DFT results

Compound; Space group; Case; Functional; Result
SiGeC2; Pmn21; -; PBEsol; mean atomic volume 11.6 Å^3/atom
monoclinic Sn₃Si₃CGe₅; Cm, #8; neutral tin vacancy (V_{Sn}) (next to 1 C), 36-site supercell; r²SCAN+D3(BJ)-ATM; N(E) within ~0.4 eV of EF 0.185 states/eV per atom